Calculated properties

r2SCAN+rVV10 predicts that Br adsorbed on clean Pd(111), coverage 1.3 nm⁻² (0.79 nm² surface cell) (remark: from a provisional projection; its electronic state is in doubt; r2SCAN+rVV10's magnetism here may be an artefact) has a mean Br-Pd ICOHP (added Br bonded to 3 Pd, in an fcc hollow) of -1.59 eV and a mean Br-Pd bond order ICOBI (added Br bonded to 3 Pd, in an fcc hollow) of 0.26.